Ge2BiGaTe5 in R3m by r2SCAN+rVV10 → enthalpy of formation -0.13 eV per atom